Calculated properties

YScAl2N4 (Pmm2), -1.5% uniaxial strain along [100] by PBEsol → harmonic mean of the directional hole effective masses 0.417 mₑ, E(ε) − E(0) 3.363 meV/atom, longitudinal stress in uniaxial tension (+) or compression (−) -6.662 GPa
MgMnSe₂ (P4̄m2, #115) by PBE (remark: doubtful) → harmonic mean of the directional hole effective masses 1.365 mₑ